Relaxed structures from a DFT study of Cu substituting for Ni at the Σ5 (210)[001] symmetric tilt grain boundary in fluorite NiSi2

They can include metastable forms and reference structures, such as a clean host or a free molecule. Learned potentials proposed many of the starting structures, and made any amorphous part.

A slab (84 Ni and 168 Si atoms), relaxed in r2SCAN with the first 42 atoms held:
252
Lattice="10.7722 0 0 5.3861 12.0437 0 0 0 38.74" pbc="T T F"
Si 4.012 5.509 17.195
Si 6.872 5.541 17.186
Si 9.374 5.605 17.165
Si 12.158 5.59 17.237
Si 12.091 11.531 17.195
Si 6.681 11.626 17.165
Si 9.465 11.612 17.237
Si 14.951 11.562 17.186
Ni 5.518 3.776 17.561
Ni 10.69 3.77 17.592
Ni 7.997 9.792 17.592
Ni 13.597 9.798 17.561
Si 9.658 1.778 18.172
Si 6.965 7.8 18.172
Si 6.601 1.78 18.279
Si 3.908 7.803 18.279
Si 2.777 2.06 18.673
Si 10.856 8.082 18.673
Si 12.164 4.05 19.293
Si 4.039 4.059 19.288
Ni 2.717 5.968 19.281
Si 9.471 10.072 19.293
Si 12.118 10.081 19.288
Ni 10.796 11.989 19.281
Si 9.286 4.133 19.361
Si 6.593 10.155 19.361
Si 6.804 3.947 19.474
Si 14.883 9.969 19.474
Ni 10.624 0.05 19.753
Ni 7.931 6.073 19.753
Si 1.223 1.742 20.458
Si 4.324 1.721 20.476
Ni 6.716 1.801 20.549
Si 9.167 1.834 20.487
Si 12.403 7.743 20.476
Ni 4.023 7.823 20.549
Si 9.302 7.764 20.458
Si 6.474 7.856 20.487
Ni 10.736 3.636 21.116
Ni 8.043 9.658 21.116
Ni 5.267 3.76 21.173
Ni 13.346 9.782 21.173
Si 9.501 7.696 6.412
Si 9.476 1.742 6.463
Si 7.165 7.996 6.689
Si 1.052 2.052 6.764
Ni 8.139 5.898 7.126
Ni 10.644 5.956 7.21
Ni 16.148 12.027 7.154
Si 9.577 3.97 7.466
Ni 8.87 9.561 7.467
Si 6.733 10.255 7.535
Si 4.214 4.168 7.586
Si 6.658 4.18 7.591
Si 12.284 10.172 7.584
Si 14.747 10.211 7.583
Ni 10.952 8.351 8.149
Ni 7.975 2.326 8.18
Ni 2.793 2.406 8.165
Ni 5.381 8.379 8.179
Si 6.624 0.447 8.52
Si 4.016 6.499 8.538
Si 4.099 0.556 8.639
Si 12.298 6.528 8.632
Si 1.427 0.619 8.767
Si 9.359 0.567 8.784
Si 6.733 6.551 8.766
Si 9.406 6.668 8.88
Ni 10.793 4.788 9.414
Ni 8.096 10.87 9.417
Ni 5.409 4.832 9.538
Ni 13.48 10.836 9.531
Si 9.46 9.06 9.759
Si 1.39 3.022 9.868
Si 4.069 2.997 9.93
Si 6.733 3.009 9.933
Si 9.428 2.99 9.88
Si 4.057 9.015 9.923
Si 12.161 8.997 9.927
Si 6.736 9.058 9.927
Ni 5.415 1.192 10.538
Ni 13.509 7.201 10.533
Ni 10.791 1.21 10.563
Ni 8.065 7.27 10.602
Si 9.452 5.437 11.131
Si 12.155 5.419 11.114
Si 6.749 11.449 11.139
Si 9.462 11.459 11.125
Si 4.046 5.437 11.188
Si 6.763 5.45 11.201
Si 12.113 11.462 11.177
Si 14.832 11.469 11.194
Ni 8.119 3.628 11.741
Ni 10.78 9.638 11.747
Ni 2.721 3.621 11.79
Ni 5.396 9.653 11.764
Si 1.362 1.842 12.318
Si 4.067 1.813 12.31
Si 6.757 1.819 12.3
Si 9.444 1.826 12.327
Si 4.063 7.833 12.307
Si 12.141 7.835 12.289
Si 9.439 7.865 12.337
Si 6.735 7.861 12.354
Ni 2.719 0.04 12.938
Ni 10.806 6.057 12.934
Ni 8.078 0.045 12.981
Ni 5.396 6.059 12.99
Si 6.749 4.253 13.519
Si 9.466 4.264 13.516
Si 6.764 10.29 13.523
Si 14.812 10.284 13.528
Si 4.054 4.25 13.585
Si 12.137 4.254 13.567
Si 9.439 10.274 13.552
Si 12.126 10.271 13.562
Ni 5.417 2.432 14.082
Ni 10.781 2.446 14.102
Ni 8.085 8.475 14.118
Ni 13.483 8.451 14.072
Si 1.381 0.686 14.743
Si 9.426 0.664 14.744
Si 9.463 6.711 14.737
Si 4.043 0.677 14.766
Si 6.752 0.652 14.761
Si 4.056 6.673 14.76
Si 6.737 6.688 14.754
Si 12.118 6.696 14.767
Ni 8.103 4.906 15.269
Ni 5.404 10.927 15.277
Ni 2.697 4.9 15.372
Ni 10.778 10.919 15.359
Si 4.08 3.059 15.941
Si 6.777 3.059 15.86
Si 9.424 3.098 15.857
Si 4.077 9.079 15.854
Si 6.727 9.121 15.865
Si 12.156 9.08 15.938
Si 12.106 3.087 15.956
Si 9.414 9.112 15.96
Ni 2.692 1.305 16.55
Ni 10.768 7.326 16.55
Ni 8.098 1.273 16.567
Ni 5.4 7.296 16.567
Si 12.157 5.449 21.507
Si 4.002 5.647 21.488
Si 9.464 11.47 21.507
Si 12.081 11.669 21.488
Si 9.383 5.471 21.585
Si 6.69 11.493 21.585
Si 6.712 5.463 21.666
Si 14.791 11.485 21.666
Ni 2.715 1.215 22.196
Ni 10.795 7.237 22.196
Ni 8.157 1.228 22.425
Ni 5.464 7.25 22.425
Si 1.355 3.011 22.843
Si 6.722 3.005 22.782
Si 9.434 9.033 22.843
Si 14.801 9.026 22.782
Si 4.016 3.032 22.876
Si 9.463 3.026 22.934
Si 6.77 9.048 22.934
Si 12.095 9.054 22.877
Ni 8.104 4.832 23.442
Ni 2.672 4.867 23.364
Ni 5.411 10.853 23.442
Ni 10.751 10.889 23.364
Si 1.389 0.596 24.016
Si 4.038 0.619 24.006
Si 9.468 6.618 24.016
Si 12.117 6.641 24.006
Si 6.737 0.591 24.079
Si 9.473 0.591 24.11
Si 4.043 6.612 24.079
Si 6.78 6.613 24.11
Ni 5.387 2.394 24.643
Ni 13.466 8.416 24.643
Ni 10.85 2.388 24.691
Ni 8.157 8.41 24.691
Si 4.048 4.213 25.195
Si 6.739 4.181 25.232
Si 9.46 4.191 25.241
Si 12.16 4.219 25.221
Si 6.767 10.213 25.241
Si 9.467 10.241 25.221
Si 12.127 10.235 25.195
Si 14.818 10.203 25.232
Ni 10.803 6.004 25.79
Ni 8.11 12.026 25.79
Ni 5.392 5.978 25.869
Ni 13.472 12 25.869
Si 4.072 1.769 26.446
Si 12.151 7.79 26.446
Si 1.395 1.757 26.468
Si 6.737 1.776 26.458
Si 9.444 1.756 26.452
Si 4.044 7.798 26.458
Si 6.751 7.777 26.452
Si 9.474 7.779 26.468
Ni 2.746 3.576 27.004
Ni 8.096 3.55 27.009
Ni 5.403 9.572 27.009
Ni 10.825 9.598 27.004
Si 9.423 5.381 27.587
Si 12.162 5.386 27.581
Si 6.731 11.402 27.587
Si 9.469 11.408 27.581
Si 6.748 5.339 27.678
Si 4.069 5.362 27.679
Si 12.148 11.384 27.679
Si 14.827 11.361 27.678
Ni 10.784 1.12 28.191
Ni 5.409 1.159 28.22
Ni 8.091 7.141 28.191
Ni 13.488 7.18 28.22
Si 1.337 2.936 28.802
Si 9.416 8.957 28.802
Si 4.051 2.943 28.889
Si 9.451 2.912 28.853
Si 6.758 8.934 28.853
Si 12.13 8.965 28.889
Si 6.77 2.966 28.96
Si 4.077 8.988 28.96
Ni 10.787 4.751 29.221
Ni 8.094 10.773 29.221
Ni 5.402 4.742 29.412
Ni 13.481 10.764 29.411
Si 3.985 0.489 29.996
Si 6.825 0.529 30.021
Si 12.064 6.511 29.996
Si 4.132 6.551 30.021
Si 9.498 0.49 30.105
Si 6.805 6.512 30.105
Si 1.238 0.382 30.212
Si 9.317 6.404 30.212
Ni 2.581 2.252 30.549
Ni 10.66 8.274 30.549
Ni 8.193 2.322 30.627
Ni 5.5 8.344 30.627
Si 9.596 4.099 31.179
Si 12.043 4.114 31.161
Si 6.903 10.121 31.179
Si 9.35 10.135 31.161
Si 4.048 4.039 31.254
Si 12.127 10.061 31.254
Ni 2.7 5.902 31.626
Ni 10.779 11.924 31.626
Si 6.528 1.871 32.075
Si 3.835 7.893 32.075
Si 4.155 1.773 32.237
Si 12.235 7.795 32.237

A slab (1 Cu, 83 Ni and 168 Si atoms), relaxed in r2SCAN with the first 42 atoms held:
252
Lattice="10.7722 0 0 5.3861 12.0437 0 0 0 38.74" pbc="T T F"
Si 4.012 5.509 17.195
Si 6.872 5.541 17.186
Si 9.374 5.605 17.165
Si 12.158 5.59 17.237
Si 12.091 11.531 17.195
Si 6.681 11.626 17.165
Si 9.465 11.612 17.237
Si 14.951 11.562 17.186
Ni 5.518 3.776 17.561
Ni 10.69 3.77 17.592
Ni 7.997 9.792 17.592
Ni 13.597 9.798 17.561
Si 9.658 1.778 18.172
Si 6.965 7.8 18.172
Si 6.601 1.78 18.279
Si 3.908 7.803 18.279
Si 2.777 2.06 18.673
Si 10.856 8.082 18.673
Si 12.164 4.05 19.293
Si 4.039 4.059 19.288
Ni 2.717 5.968 19.281
Si 9.471 10.072 19.293
Si 12.118 10.081 19.288
Ni 10.796 11.989 19.281
Si 9.286 4.133 19.361
Si 6.593 10.155 19.361
Si 6.804 3.947 19.474
Si 14.883 9.969 19.474
Ni 10.624 0.05 19.753
Ni 7.931 6.073 19.753
Si 1.223 1.742 20.458
Si 4.324 1.721 20.476
Ni 6.716 1.801 20.549
Si 9.167 1.834 20.487
Si 12.403 7.743 20.476
Ni 4.023 7.823 20.549
Si 9.302 7.764 20.458
Si 6.474 7.856 20.487
Ni 10.736 3.636 21.116
Ni 8.043 9.658 21.116
Ni 5.267 3.76 21.173
Ni 13.346 9.782 21.173
Si 9.403 1.747 6.462
Si 7.335 8.018 6.646
Si 11.744 2.199 6.799
Ni 10.783 0.062 7.129
Cu 8.188 5.706 7.06
Ni 10.696 11.181 7.305
Si 9.903 4.039 7.377
Si 6.464 4.136 7.507
Si 9.023 9.728 7.466
Si 6.661 10.249 7.542
Si 12.522 10.024 7.554
Si 14.863 10.22 7.578
Si 4.015 4.248 7.664
Ni 12.288 4.253 7.693
Ni 7.976 2.401 8.137
Ni 2.813 2.308 8.219
Ni 5.446 8.39 8.188
Ni 10.926 8.464 8.188
Si 12.181 6.496 8.545
Si 4.066 0.456 8.619
Si 6.711 0.46 8.558
Si 4.018 6.592 8.598
Si 6.75 6.567 8.737
Si 9.532 6.67 8.707
Si 1.459 0.562 8.776
Si 9.351 0.612 8.763
Ni 10.764 4.814 9.486
Ni 5.376 4.855 9.518
Ni 8.05 10.747 9.453
Ni 13.566 10.834 9.511
Si 4.09 2.99 9.945
Si 6.71 3.019 9.887
Si 9.407 3.008 9.865
Si 1.394 3.05 9.875
Si 4.1 8.996 9.942
Si 9.462 8.987 9.916
Si 6.719 8.988 9.995
Si 12.18 9.045 9.95
Ni 5.426 1.171 10.493
Ni 10.803 1.218 10.533
Ni 13.475 7.209 10.499
Ni 8.109 7.21 10.576
Si 12.151 5.434 11.146
Si 9.451 11.448 11.108
Si 12.139 11.449 11.14
Si 6.755 5.439 11.182
Si 9.436 5.419 11.152
Si 4.033 5.455 11.184
Si 6.732 11.432 11.161
Si 14.87 11.467 11.203
Ni 8.084 3.607 11.732
Ni 2.729 3.624 11.784
Ni 5.393 9.629 11.81
Ni 10.789 9.655 11.775
Si 1.363 1.844 12.313
Si 4.08 1.805 12.29
Si 6.743 1.803 12.286
Si 9.442 1.828 12.304
Si 4.035 7.822 12.309
Si 6.759 7.839 12.346
Si 12.142 7.832 12.292
Si 9.448 7.855 12.342
Ni 2.72 0.041 12.93
Ni 8.087 0.036 12.962
Ni 5.394 6.063 12.977
Ni 10.803 6.06 12.954
Si 6.737 4.248 13.514
Si 9.452 4.261 13.505
Si 6.771 10.288 13.538
Si 14.806 10.273 13.543
Si 4.057 4.247 13.58
Si 12.139 4.253 13.564
Si 9.441 10.282 13.567
Si 12.13 10.277 13.574
Ni 5.413 2.422 14.078
Ni 10.774 2.448 14.091
Ni 13.47 8.443 14.084
Ni 8.096 8.471 14.114
Si 6.758 0.649 14.749
Si 1.379 0.691 14.738
Si 9.425 0.665 14.739
Si 6.735 6.686 14.747
Si 4.038 0.674 14.765
Si 4.058 6.671 14.757
Si 9.463 6.706 14.753
Si 12.115 6.691 14.783
Ni 8.096 4.901 15.267
Ni 5.405 10.932 15.282
Ni 2.702 4.896 15.371
Ni 10.781 10.925 15.367
Si 4.082 3.054 15.939
Si 6.773 3.055 15.856
Si 9.422 3.097 15.855
Si 4.076 9.078 15.857
Si 6.729 9.12 15.862
Si 12.152 9.077 15.944
Si 12.103 3.085 15.952
Si 9.419 9.112 15.961
Ni 2.689 1.303 16.549
Ni 8.098 1.272 16.564
Ni 5.401 7.296 16.566
Ni 10.767 7.326 16.561
Si 12.157 5.449 21.507
Si 4.002 5.648 21.487
Si 9.464 11.47 21.507
Si 12.081 11.669 21.487
Si 9.384 5.472 21.585
Si 6.691 11.493 21.585
Si 6.712 5.464 21.666
Si 14.791 11.485 21.666
Ni 2.716 1.215 22.196
Ni 10.795 7.237 22.196
Ni 8.157 1.229 22.424
Ni 5.464 7.251 22.425
Si 1.356 3.011 22.842
Si 6.722 3.005 22.782
Si 9.435 9.033 22.842
Si 14.801 9.027 22.783
Si 4.016 3.033 22.877
Si 9.463 3.027 22.933
Si 6.77 9.048 22.934
Si 12.095 9.054 22.876
Ni 8.104 4.832 23.442
Ni 2.673 4.867 23.364
Ni 5.412 10.854 23.442
Ni 10.752 10.889 23.364
Si 1.389 0.596 24.016
Si 4.038 0.62 24.006
Si 9.468 6.618 24.016
Si 12.117 6.642 24.006
Si 6.737 0.591 24.078
Si 9.473 0.592 24.109
Si 4.043 6.613 24.079
Si 6.78 6.613 24.109
Ni 5.387 2.395 24.643
Ni 13.466 8.416 24.643
Ni 10.851 2.389 24.69
Ni 8.158 8.41 24.69
Si 4.049 4.213 25.195
Si 6.74 4.181 25.232
Si 9.461 4.191 25.241
Si 12.161 4.219 25.221
Si 6.768 10.213 25.241
Si 9.468 10.241 25.221
Si 12.128 10.235 25.195
Si 14.819 10.203 25.232
Ni 10.803 6.004 25.789
Ni 8.11 12.026 25.789
Ni 5.393 5.979 25.869
Ni 13.472 12 25.869
Si 4.073 1.769 26.445
Si 12.152 7.791 26.445
Si 1.395 1.757 26.468
Si 6.737 1.776 26.458
Si 9.444 1.756 26.451
Si 4.044 7.798 26.458
Si 6.751 7.778 26.452
Si 9.474 7.779 26.468
Ni 2.747 3.577 27.003
Ni 8.096 3.551 27.009
Ni 5.403 9.573 27.009
Ni 10.826 9.599 27.003
Si 9.424 5.381 27.587
Si 12.163 5.386 27.581
Si 6.731 11.403 27.587
Si 9.47 11.408 27.581
Si 6.749 5.339 27.677
Si 4.069 5.363 27.678
Si 12.148 11.384 27.678
Si 14.828 11.361 27.677
Ni 10.785 1.12 28.191
Ni 5.409 1.159 28.22
Ni 8.092 7.142 28.191
Ni 13.488 7.181 28.22
Si 1.337 2.936 28.802
Si 9.416 8.958 28.802
Si 4.051 2.944 28.889
Si 9.451 2.913 28.852
Si 6.758 8.935 28.852
Si 12.13 8.965 28.889
Si 6.771 2.967 28.96
Si 4.078 8.989 28.96
Ni 10.788 4.751 29.221
Ni 8.095 10.773 29.221
Ni 5.402 4.742 29.411
Ni 13.481 10.764 29.411
Si 3.985 0.49 29.995
Si 6.826 0.529 30.021
Si 12.064 6.512 29.996
Si 4.132 6.551 30.021
Si 9.499 0.491 30.105
Si 6.805 6.512 30.105
Si 1.239 0.382 30.211
Si 9.318 6.404 30.211
Ni 2.582 2.253 30.549
Ni 10.661 8.275 30.549
Ni 8.193 2.323 30.626
Ni 5.5 8.345 30.626
Si 9.597 4.1 31.179
Si 12.043 4.114 31.161
Si 6.904 10.122 31.179
Si 9.35 10.136 31.16
Si 4.048 4.04 31.254
Si 12.127 10.061 31.253
Ni 2.701 5.903 31.626
Ni 10.78 11.925 31.626
Si 6.528 1.872 32.074
Si 3.836 7.893 32.074
Si 4.156 1.774 32.237
Si 12.235 7.796 32.237
